Calculated properties

| Crystal | Symmetry | Case | Theory | Remark | Result |
|---|---|---|---|---|---|
| amorphous In-Ga-Zn oxide (In:Ga:Zn = 3:1:2) | - | interstitial H (charge 0; as H on metal; nearest metals Zn at 1.9 Å, In at 2.1 Å, In at 2.4 Å, Zn at 2.8 Å and In at 3.3 Å) | HSE | not checked against measurements; a learned potential made the glass; the structure isn't a minimum in HSE06 | ΔE vs. mean of neighbouring charge states (positive if this form is never stable, hydride at -1 only) 2.33 eV |
| hydroxylated (0001) surface of α-Al2O3 at a bridging OH coverage of 15.3 nm⁻² | - | band of the skeletal bend at CH bonded to two C and Ru (mixed with the antisymmetric Ru-C stretch of CH bonded to two C and Ru; 2 modes per cell) at the reacting site after the step O-H* + RuCp2 → O-Ru(C5H5)* + CpH, 1.4 nm² cell | r²SCAN+rVV10 | such values missed their lab check in r2SCAN+rVV10; the product may have lower forms | intensity-weighted average harmonic wavenumber 579 cm-1; vibrational wavenumber in the harmonic approximation with hydrogen exchanged for deuterium 512 cm-1 |
| amorphous HfO2 on amorphous Al2O3 | - | Al atom (bonded to 3 O at 1.78 to 1.83 Å and 1 Al at 2.66 Å; 1.5 Å from the defect's centre; 4.7 Å into the amorphous Al2O3 from the interface) at an O vacancy (charge 0; 5.1 Å into the amorphous Al2O3 from the interface) in a stack | HSE | one small model of the interface | aluminum partial atomic charge (IAO scheme, ground state) 0.89 e |
| Si | - | substitutional Cl atom, charge +2, 1 unpaired electron, no free-carrier scattering, 1e20 defects/cm³ | r²SCAN + T-matrix and Boltzmann transport | this method missed its lab check on dopants that give free carriers; leaves out scattering by the defect's spin or reorientation; rough, as an atom is too loosely held to be harmonic; its structure depends on the supercell's size | lattice thermal conductivity κL at 300 K for a boundary mean free path of 20 nm 12.6 W/mK; lattice thermal conductivity κL at 300 K for a boundary mean free path of 100 nm 22.6 W/mK; lattice thermal conductivity κL at 300 K for a boundary mean free path of 1000 nm 30.9 W/mK |
| amorphous InGaO_x (In/Ga = 1/5) | - | Ga atom (bonded to 4 O; 3.22 Å from the defect) at interstitial H (charge +1; as a hydroxyl; nearest metals Ga at 2.3 Å, Ga at 2.5 Å, Ga at 2.6 Å, Ga at 3.0 Å and Ga at 3.2 Å) | LAK on r²SCAN geometries | such values missed their lab check; a learned potential made the glass | C_Q (e²qQ/h) of ⁷¹Ga -19.6 MHz |
| transition state of the gas-phase protolysis Rh(EtCp)(cod) + HI → Rh(cod)I + EtCpH | - | singlet path; EtCpH: 1-ethylcyclopentadiene, cod: 1,5-cyclooctadiene | ωB97X-D3(BJ) | - | Rh-C distance (breaking bond) 2.20 Å; Mayer bond order of the breaking Rh–C bond 1.86; H-I distance (breaking bond) 2.05 Å; Mayer bond order of the breaking H–I bond 0.47; length of the forming Rh–I bond 3.93 Å; forming-bond Rh-I Mayer BO 0.09 |
| 3C-SiC | F-43m, No. 216 | Fe at the Si position, 3C polytype, charge -1, spin 5/2, about Td symmetry, nucleus: C with 4 Si at 1.87 to 1.89 Å, 4.77 Å from the atom with the most spin, mean of 12 alike | HSE | - | isotropic ¹³C hyperfine coupling constant 2.04 MHz; dipolar ¹³C hyperfine coupling constant T (A∥ = a_iso + 2T) 0.42 MHz; Voronoi spin population of the atom 0.013 electrons; PAW-sphere s spin population of the atom 0.002 electrons; atomic p spin population ρp (PAW sphere) 0.007 electrons |
| bare Rh(111) | - | ordered monolayer of the sulfonic acid C4H10O3S (R-SO3H → RSO3* + ½ H2, R = butyl), 3.22 molecules per nm², 1 per cell | rev-vdW-DF2 | not checked against measurements | ΔE_rxn per molecule (vs uncoated surface + gas, negative if favourable) -1.40 eV; SAM formation energy per area vs the unfunctionalized surface and gas-phase precursor (favorable when negative) -4.5 eV/nm²; work function Φ of the uncoated substrate 5.46 eV |
| Ge(100)-(2×1), with one H on each dimer atom | - | band of the Hf-N stretch of N bonded to two C and Hf (mixed with the N-C stretch of CH2 bonded to C and N; the lower in wavenumber of 2 such; one mode per cell) at the reacting site after the step Ge-H* + Hf(NEtMe)4 → Ge-Hf(NEtMe)3* + HNEtMe, 1.3 nm² cell | GGA-PBEsol | the product may have lower forms | ν̃_harm 498 cm-1 |
| beta-Si3N4 | P63/m, No. 176 | Hf at the Si position complexed with Hf at the Si position, charge -1, spin 1/2, about C1 symmetry, nucleus: N with 2 Si at 1.67 to 1.68 Å and 1 Hf at 2.02 Å, 2.02 Å from the atom with the most spin | HSE | - | smallest-magnitude principal value of the ¹⁴N hyperfine tensor 6.18 MHz; intermediate-magnitude principal value of the ¹⁴N hyperfine tensor 6.32 MHz; largest-magnitude principal value of the ¹⁴N hyperfine tensor 11.9 MHz; core spin-polarisation contribution to the ¹⁴N Fermi contact term -1.30 MHz |
| Zr/o-Hf0.5Zr0.5O2/Zr stack in short circuit ((001)-oriented Pca2_1 film, (0001)-oriented metal) | - | 8 cation planes thick, ordered alloy, hcp Zr strained to fit the film, abrupt single-domain model, polarization counted from cubic fluorite, polarized from bottom to top, with one O moved from the film's outermost layer into the electrode at the bottom interface, one per 79 Å², neutral cell, planes counted from the interface that the polarization points away from | r²SCAN+rVV10 | not checked against measurements; the electrode is strained by up to 6.6%; an electrode reconstructed | cation–anion polar displacement along the film normal in cation plane 2 0.32 Å; cation–anion polar displacement along the film normal in cation plane 3 0.32 Å; cation–anion polar displacement along the film normal in cation plane 4 0.32 Å; cation–anion polar displacement along the film normal in cation plane 5 0.32 Å; cation–anion polar displacement along the film normal in cation plane 6 0.32 Å; cation–anion polar displacement along the film normal in cation plane 7 0.33 Å |
| InP | - | Cl at the P position, neutral, Cl relaxed off the site, like an interstitial beside a vacancy, 1e20 defects/cm³ | PBEsol (partly with r²SCAN force constants) + T-matrix and Boltzmann transport | the same calculation in r2SCAN missed its lab check; rough, as an atom is too loosely held to be harmonic | suppression of the phonon thermal conductivity at 300 K 77 %; excess thermal resistivity at 300 K 66 m K/kW |
| the gas-phase ligand exchange CrO2Cl2 + SiH2Cl2 → CrH(O)2Cl + SiHCl3 | - | - | CCSD(T)//ωB97X-D3(BJ) | not checked against measurements; its basis overbinds saddles with such heavy atoms, so the barrier is probably too low | ΔH‡ (298 K, singlet path, vs. separated reactants) 93.8 kJ mol⁻¹ |
| anatase-phase TiO2 (space group I41/amd) with 6.25% of the Ti atoms replaced by W (1.8×10²¹ cm⁻³) | - | periodic array of neutral dopants, at the undoped r2SCAN lattice | r²SCAN | not checked against measurements | SOC-induced change in EF − E_CBM (undoped host, rigid-band approximation, same electron concentration) 0.000 eV |
| AlHI_ad → AlI_ad + H_ad on Al-terminated γ-TiAl (110) | - | - | RPBE//rev-vdW-DF2 | no saddle, as the path falls straight to the products | peak energy of the proposed reaction pathway with respect to the adsorbed reactant 0.24 eV |
| MoO2Cl2* → MoO2Cl* + Cl* on Mo(110) precovered with 7.1 CO/nm² | - | 1.12 nm² cell | harmonic transition-state theory on RPBE//rev-vdW-DF2 | it may split as it lands; may be too fast, as any rise to the separated fragments isn't counted | log10 kf(200 °C) in s⁻¹ 12.4; log10 kf(300 °C) in s⁻¹ 12.5; log10 kf(400 °C) in s⁻¹ 12.5 |